Calculated properties

Calculations on the holmium cobalt germanide Ho$_2$CoGe$_6$ (Cmce, no. 64) with r2SCAN meta-GGA yield a modulus of elasticity in shear of 69 GPa and a modulus of elasticity of 170 GPa.
With r2SCAN meta-GGA, we obtain for Sc$_4$NbC$_4$Br (R$\bar{3}$m, no. 166) a modulus of elasticity in shear of 96 GPa and a modulus of elasticity of 235 GPa.
Calculations on the potassium barium tungsten oxide K$_7$BaW$_8$O$_{24}$ (Pm$\bar{3}$m, no. 221) with r2SCAN meta-GGA yield a modulus of elasticity in shear of 131 GPa and a modulus of elasticity of 329 GPa.
With r2SCAN meta-GGA, we obtain for KC2Sb (Cmcm) a modulus of elasticity in shear of 32 GPa and a modulus of elasticity of 78 GPa.
With r2SCAN+rVV10, we obtain for post-perovskite CaPtO$_3$ a modulus of elasticity in shear of 83 GPa and a modulus of elasticity of 215 GPa.
With r2SCAN meta-GGA, we obtain for KLaTiO4 (P4/nmm) a modulus of elasticity in shear of 49 GPa and a modulus of elasticity of 127 GPa.
Calculations on silicon(IV) sulfide (P2$_1$/c, no. 14) with r2SCAN+rVV10 yield a modulus of elasticity in shear of 11 GPa and a modulus of elasticity of 28 GPa.
Calculations on Mg3Zn7F20 (Cmmm) with r2SCAN meta-GGA yield a modulus of elasticity in shear of 42 GPa and a modulus of elasticity of 112 GPa.
With r2SCAN meta-GGA, we obtain for the barium titanium oxide BaTi$_6$O$_{12}$ (R$\bar{3}$, no. 148) a modulus of elasticity in shear of 76 GPa and a modulus of elasticity of 194 GPa.
With r2SCAN+D4, we obtain for the niobium sulfide Nb$_2$S (P4/nmm, no. 129) a modulus of elasticity in shear of 57 GPa and a modulus of elasticity of 142 GPa.
With r2SCAN meta-GGA, we obtain for CaLaTaO$_4$F$_2$ (P$\bar{1}$, no. 2) a modulus of elasticity in shear of 51 GPa and a modulus of elasticity of 132 GPa.
With r2SCAN+D4, we obtain for ζ-V2O5 (C2/m) a modulus of elasticity in shear of 33 GPa and a modulus of elasticity of 82 GPa.
Calculations on Ca$_6$Ga$_2$As$_2$Se$_5$ (R3m, no. 160) with r2SCAN+rVV10 yield a modulus of elasticity in shear of 36 GPa and a modulus of elasticity of 89 GPa.
Calculations on the sodium molybdenum oxide Na$_2$Mo$_4$O$_{13}$ (P$\bar{1}$, no. 2) with r2SCAN meta-GGA yield a modulus of elasticity in shear of 25 GPa and a modulus of elasticity of 64 GPa.
Calculations on Ag15InSn7TcSe8S16 (P1) with r2SCAN meta-GGA yield a modulus of elasticity in shear of 12 GPa and a modulus of elasticity of 32 GPa.
With r2SCAN meta-GGA, we obtain for the zirconium tungsten nitride Zr$_{15}$WN$_{16}$ (P$\bar{3}$m1, no. 164) a modulus of elasticity in shear of 164 GPa and a modulus of elasticity of 407 GPa.
With r2SCAN+rVV10, we obtain for NaThMg2P2N (P4/nmm) a modulus of elasticity in shear of 36 GPa and a modulus of elasticity of 90 GPa.
With r2SCAN meta-GGA, we obtain for the lead magnesium oxide PbMgO$_3$ (R$\bar{3}$, no. 148) a modulus of elasticity in shear of 66.2 GPa and a modulus of elasticity of 171 GPa.
With r2SCAN meta-GGA, we obtain for Pb2ZrO6 (Pbcn) a modulus of elasticity in shear of 54 GPa and a modulus of elasticity of 144 GPa.
With r2SCAN meta-GGA, we obtain for Hf$_{12}$Re$_5$Os$_4$Ag$_5$ intermetallic (P4/m, no. 83) a modulus of elasticity in shear of 79 GPa and a modulus of elasticity of 206 GPa.
Calculations on V5W4S (Cmcm) with DFT (PBEsol) yield a modulus of elasticity in shear of 110 GPa and a modulus of elasticity of 287 GPa.
Calculations on Ta3CsO6 (P6_3/mcm) with r2SCAN meta-GGA yield a modulus of elasticity in shear of 37 GPa and a modulus of elasticity of 96 GPa.
With r2SCAN meta-GGA, we obtain for the cesium scandium sulfide Cs$_2$Sc$_6$S$_9$ (P$\bar{3}$1m, no. 162) a modulus of elasticity in shear of 30 GPa and a modulus of elasticity of 74 GPa.
With r2SCAN+rVV10, we obtain for Ge$_{31}$ReTe$_8$Se$_{24}$ (R3m, no. 160) a modulus of elasticity in shear of 22 GPa and a modulus of elasticity of 55 GPa.
With r2SCAN+U, we obtain for Cu$_2$SiO$_4$ (I4$_1$/amd, no. 141) a modulus of elasticity in shear of 62 GPa and a modulus of elasticity of 158 GPa.
With r2SCAN meta-GGA, we obtain for Sc$_2$Zr$_5$GeS$_{14}$ (P$\bar{1}$, no. 2) a modulus of elasticity in shear of 25 GPa and a modulus of elasticity of 62 GPa.
Calculations on Ni$_2$In$_2$Ga intermetallic (P$\bar{3}$m1, no. 164) with DFT (PBEsol) yield a modulus of elasticity in shear of 59 GPa and a modulus of elasticity of 152 GPa.
With r2SCAN+rVV10, we obtain for the magnesium aluminum tin antimonide MgAl$_2$SnSb$_4$ (I$\bar{4}$, no. 82) a modulus of elasticity in shear of 24 GPa and a modulus of elasticity of 62 GPa.
Calculations on the bismuth zirconium nitride Bi$_2$Zr$_6$N$_5$ (R$\bar{3}$m, no. 166) with r2SCAN+rVV10 yield a modulus of elasticity in shear of 57 GPa and a modulus of elasticity of 146 GPa.
With r2SCAN meta-GGA, we obtain for Hf$_2$Ta$_5$Fe$_6$ intermetallic (R$\bar{3}$m, no. 166) a modulus of elasticity in shear of 86 GPa and a modulus of elasticity of 221 GPa.
With r2SCAN meta-GGA, we obtain for the molybdenum nickel zinc nitride Mo$_6$NiZn$_3$N$_2$ (P2$_1$, no. 4) a modulus of elasticity in shear of 123 GPa and a modulus of elasticity of 317 GPa.
With r2SCAN meta-GGA, we obtain for RhCu3H (P4/mmm) a modulus of elasticity in shear of 62 GPa and a modulus of elasticity of 167 GPa.